Computed values

Zn₄Ti₃Ge₃O₁₆ (P1̄), (011̄) surface plane by r2SCAN => surface energy 1.08 J/m^2
Hf₃Ti₃C₂N₃ (Cm), (021) surface plane by PBEsol => surface energy 2.47 J/m^2